scalar-relativistic LDA predicts that an isolated pair of neutral Be and Ni atoms (lowest electronic state found, relative to the separate atoms) (remark: not checked against measurements) has an interaction energy (0.1 Å apart) of 8021.9 eV, an interaction energy (0.125 Å apart) of 5599.3 eV, an interaction energy (0.15 Å apart) of 4087.6 eV, an interaction energy (0.2 Å apart) of 2346.4 eV, an interaction energy (0.25 Å apart) of 1437.8 eV and an interaction energy (0.3 Å apart) of 930.6 eV. scalar-relativistic CCSD(T) predicts that an isolated neutral Cr–Zr atom pair (lowest electronic state found, relative to the separated-atom limit) (remark: not checked against measurements; less sure, as one determinant describes the pair poorly) has an interaction energy (1.6 Å apart) of 2.059 eV. scalar-relativistic LDA gives an isolated neutral Na–Co atom pair (lowest electronic state found, relative to the separated-atom limit) (remark: not checked against measurements) an interaction energy (1 Å apart) of 45.14 eV, an interaction energy (1.1 Å apart) of 27.12 eV, an interaction energy (1.2 Å apart) of 16.42 eV, an interaction energy (1.3 Å apart) of 10.17 eV, an interaction energy (1.4 Å apart) of 6.257 eV and an interaction energy (1.5 Å apart) of 3.644 eV. scalar-relativistic CCSD(T) gives an isolated neutral O–Rb atom pair (lowest electronic state found, relative to the separated-atom limit) (remark: not checked against measurements) an interaction energy (1.6 Å apart) of 0.913 eV, an interaction energy (1.8 Å apart) of -1.345 eV and an interaction energy (2 Å apart) of -2.401 eV. scalar-relativistic r2SCAN gives an isolated neutral Cl–Re atom pair (lowest electronic state found, relative to the separated-atom limit) (remark: not checked against measurements) an interaction energy (0.3 Å apart) of 7429.0 eV, an interaction energy (0.35 Å apart) of 4969.6 eV, an interaction energy (0.4 Å apart) of 3436.7 eV, an interaction energy (0.45 Å apart) of 2420.2 eV, an interaction energy (0.5 Å apart) of 1737.3 eV and an interaction energy (0.6 Å apart) of 957.2 eV. scalar-relativistic LDA predicts that an isolated neutral V–Sr atom pair (lowest electronic state found, relative to the separated-atom limit) (remark: not checked against measurements) has an interaction energy (0.25 Å apart) of 9152.7 eV, an interaction energy (0.3 Å apart) of 6035.6 eV, an interaction energy (0.35 Å apart) of 4128.5 eV, an interaction energy (0.4 Å apart) of 2826.8 eV, an interaction energy (0.45 Å apart) of 2007.0 eV and an interaction energy (0.5 Å apart) of 1474.3 eV. scalar-relativistic MP2 gives an isolated pair of neutral Kr and Cd atoms (lowest electronic state found, relative to the separate atoms) (remark: not checked against measurements) an interaction energy (1 Å apart) of 204.0 eV, an interaction energy (1.1 Å apart) of 131.3 eV, an interaction energy (1.2 Å apart) of 86.85 eV, an interaction energy (1.3 Å apart) of 58.71 eV, an interaction energy (1.4 Å apart) of 40.26 eV and an interaction energy (1.5 Å apart) of 27.90 eV. scalar-relativistic ωB97M-V gives an isolated pair of neutral Sb and Hf atoms (lowest electronic state found, relative to the separate atoms) (remark: not checked against measurements) an interaction energy (0.9 Å apart) of 442.5 eV and an interaction energy (1 Å apart) of 282.1 eV. scalar-relativistic ωB97M-V predicts that an isolated neutral Cl–Mo atom pair (lowest electronic state found, relative to the separated-atom limit) (remark: not checked against measurements) has an interaction energy (1.2 Å apart) of 47.59 eV, an interaction energy (1.3 Å apart) of 30.06 eV, an interaction energy (1.4 Å apart) of 18.65 eV, an interaction energy (1.5 Å apart) of 10.91 eV, an interaction energy (1.6 Å apart) of 5.742 eV and an interaction energy (1.8 Å apart) of -0.337 eV. scalar-relativistic LDA gives an isolated pair of neutral H and Si atoms (lowest electronic state found, relative to the separate atoms) (remark: not checked against measurements) an interaction energy (0.05 Å apart) of 2939.7 eV, an interaction energy (0.07 Å apart) of 1894.6 eV, an interaction energy (0.1 Å apart) of 1145.0 eV, an interaction energy (0.125 Å apart) of 811.7 eV, an interaction energy (0.15 Å apart) of 600.1 eV and an interaction energy (0.2 Å apart) of 358.1 eV. scalar-relativistic r2SCAN gives an isolated neutral Ar–V atom pair (lowest electronic state found, relative to the separated-atom limit) (remark: not checked against measurements; r2SCAN's free V atom has a configuration that isn't the lowest in CCSD(T)) an interaction energy (0.8 Å apart) of 189.4 eV, an interaction energy (0.9 Å apart) of 117.8 eV, an interaction energy (1 Å apart) of 78.55 eV, an interaction energy (1.1 Å apart) of 53.81 eV, an interaction energy (1.2 Å apart) of 36.89 eV and an interaction energy (1.3 Å apart) of 25.40 eV. scalar-relativistic LDA gives an isolated neutral V–Cd atom pair (lowest electronic state found, relative to the separated-atom limit) (remark: not checked against measurements) an interaction energy (2 Å apart) of 1.509 eV, an interaction energy (2.2 Å apart) of 0.124 eV, an interaction energy (2.4 Å apart) of -0.460 eV and an interaction energy (2.6 Å apart) of -0.698 eV. scalar-relativistic r2SCAN predicts that an isolated neutral He–Xe atom pair (lowest electronic state found, relative to the separated-atom limit) (remark: this method missed its lab check on noble gases' repulsion below 80 eV) has an interaction energy (2.4 Å apart) of 0.456 eV, an interaction energy (2.6 Å apart) of 0.232 eV, an interaction energy (2.8 Å apart) of 0.116 eV, an interaction energy (3 Å apart) of 0.058 eV and an interaction energy (3.25 Å apart) of 0.024 eV. scalar-relativistic Hartree-Fock predicts that an isolated neutral Tc–Pd atom pair (lowest electronic state found, relative to the separated-atom limit) (remark: not checked against measurements) has an interaction energy (0.7 Å apart) of 956.4 eV, an interaction energy (0.8 Å apart) of 553.8 eV, an interaction energy (0.9 Å apart) of 326.4 eV, an interaction energy (1 Å apart) of 197.6 eV, an interaction energy (1.1 Å apart) of 122.6 eV and an interaction energy (1.2 Å apart) of 76.92 eV. scalar-relativistic CCSD(T) gives an isolated neutral Sb–Hg atom pair (lowest electronic state found, relative to the separated-atom limit) (remark: not checked against measurements) an interaction energy (0.9 Å apart) of 547.2 eV, an interaction energy (1 Å apart) of 350.2 eV, an interaction energy (1.1 Å apart) of 225.8 eV, an interaction energy (1.2 Å apart) of 146.5 eV, an interaction energy (1.3 Å apart) of 94.92 eV and an interaction energy (1.4 Å apart) of 61.75 eV. scalar-relativistic LDA gives an isolated neutral Mn–Pd atom pair (lowest electronic state found, relative to the separated-atom limit) (remark: not checked against measurements) an interaction energy (0.6 Å apart) of 1002.6 eV, an interaction energy (0.7 Å apart) of 546.3 eV, an interaction energy (0.8 Å apart) of 311.9 eV, an interaction energy (0.9 Å apart) of 185.4 eV, an interaction energy (1 Å apart) of 112.3 eV and an interaction energy (1.1 Å apart) of 68.14 eV. scalar-relativistic PBE0 predicts that an isolated neutral Sr–Zr atom pair (lowest electronic state found, relative to the separated-atom limit) (remark: not checked against measurements) has an interaction energy (0.7 Å apart) of 753.9 eV, an interaction energy (0.8 Å apart) of 478.1 eV, an interaction energy (0.9 Å apart) of 310.7 eV, an interaction energy (1 Å apart) of 204.1 eV, an interaction energy (1.1 Å apart) of 135.9 eV and an interaction energy (1.2 Å apart) of 90.72 eV. scalar-relativistic CCSD(T) gives an isolated neutral Nb–Te atom pair (lowest electronic state found, relative to the separated-atom limit) (remark: not checked against measurements) an interaction energy (0.8 Å apart) of 615.6 eV, an interaction energy (0.9 Å apart) of 387.1 eV, an interaction energy (1 Å apart) of 254.0 eV, an interaction energy (1.1 Å apart) of 170.5 eV, an interaction energy (1.2 Å apart) of 115.2 eV and an interaction energy (1.3 Å apart) of 78.09 eV. scalar-relativistic PBE0 gives an isolated neutral S–In atom pair (lowest electronic state found, relative to the separated-atom limit) (remark: not checked against measurements) an interaction energy (0.7 Å apart) of 508.9 eV, an interaction energy (0.8 Å apart) of 304.0 eV, an interaction energy (0.9 Å apart) of 185.9 eV, an interaction energy (1 Å apart) of 117.6 eV, an interaction energy (1.1 Å apart) of 76.32 eV and an interaction energy (1.2 Å apart) of 50.08 eV. scalar-relativistic CCSD(T) gives an isolated pair of neutral S and W atoms (lowest electronic state found, relative to the separate atoms) (remark: not checked against measurements) an interaction energy (0.45 Å apart) of 2277.4 eV, an interaction energy (0.5 Å apart) of 1632.2 eV, an interaction energy (0.6 Å apart) of 892.2 eV, an interaction energy (0.7 Å apart) of 526.9 eV and an interaction energy (0.8 Å apart) of 323.4 eV. scalar-relativistic Hartree-Fock gives an isolated neutral Ni–As atom pair (lowest electronic state found, relative to the separated-atom limit) (remark: not checked against measurements) an interaction energy (2 Å apart) of 1.699 eV. scalar-relativistic CCSD(T) predicts that an isolated neutral N–Al atom pair (lowest electronic state found, relative to the separated-atom limit) (remark: not checked against measurements) has an interaction energy (0.7 Å apart) of 89.20 eV, an interaction energy (0.8 Å apart) of 57.61 eV, an interaction energy (0.9 Å apart) of 37.55 eV, an interaction energy (1 Å apart) of 23.38 eV, an interaction energy (1.1 Å apart) of 13.40 eV and an interaction energy (1.2 Å apart) of 6.726 eV. scalar-relativistic Hartree-Fock gives an isolated pair of neutral Sr and Pt atoms (lowest electronic state found, relative to the separate atoms) (remark: not checked against measurements) an interaction energy (0.35 Å apart) of 10051.3 eV, an interaction energy (0.4 Å apart) of 6928.0 eV, an interaction energy (0.45 Å apart) of 4871.8 eV, an interaction energy (0.5 Å apart) of 3451.5 eV, an interaction energy (0.6 Å apart) of 1846.6 eV and an interaction energy (0.7 Å apart) of 1071.2 eV. scalar-relativistic MP2 gives an isolated neutral Ti–Ta atom pair (lowest electronic state found, relative to the separated-atom limit) (remark: not checked against measurements; lacks spin-orbit coupling, which matters here; far from CCSD(T), as second order isn't enough) an interaction energy (1.3 Å apart) of 23.53 eV, an interaction energy (1.4 Å apart) of 11.30 eV and an interaction energy (1.5 Å apart) of 4.505 eV.